First-principles data

According to ωB97M-V//ωB97X-D3(BJ), gaseous MoCl(NCMe)2⁻ (singlet, anion of: bis(acetonitrile)chloromolybdenum) has an electronic energy difference (triplet minus singlet) of 0.29 eV.